{"compound": "alpha-rubidium azide", "system": "free carriers (electrons)", "method": "r²SCAN with spin–orbit coupling", "maximum PF/τ at 300 K with a Seebeck coefficient of at least 100 μV/K in magnitude [×10¹⁰ W/(m K² s)]": 6.1}
{"compound": "SrAg2Se2", "space_group": "P-3m1", "system": "holes", "method": "HSE06 with spin–orbit coupling", "maximum PF/τ at 600 K with a Seebeck coefficient of at least 100 μV/K in magnitude [×10¹⁰ W/(m K² s)]": 27}
{"compound": "lanthanum(III) hydride", "space_group": "No. 225", "system": "free carriers (electrons)", "method": "HSE06 with spin–orbit coupling", "maximum S²σ/τ at 300 K [×10¹⁰ W/(m K² s)]": 28, "maximum S²σ/τ at 600 K [×10¹⁰ W/(m K² s)]": 91, "maximum S²σ/τ at 900 K [×10¹⁰ W/(m K² s)]": 160}
{"compound": "ZnIn2Te4", "space_group": "I-4", "system": "electrons", "method": "r²SCAN with spin–orbit coupling", "maximum PF/τ at 300 K with a Seebeck coefficient of at least 100 μV/K in magnitude [×10¹⁰ W/(m K² s)]": 7.3, "maximum PF/τ at 600 K with a Seebeck coefficient of at least 100 μV/K in magnitude [×10¹⁰ W/(m K² s)]": 35}